{"formula": "Ir_2 on clean W-terminated WC(0001)", "case": "lowest-lying isomer found, unreacted with the support", "xc": "RPBE", "remark": "the same calculation in r2SCAN+rVV10 missed its lab check", "E_b/n relative to isolated adatoms (positive = attractive) [eV]": -0.03, "E_detach (one atom to an isolated adatom) [eV]": -0.07, "ΔE per atom relative to bulk metal [eV]": -0.03, "average binding energy per atom of the supported cluster, free-atom reference (positive = bound) [eV]": 6.56}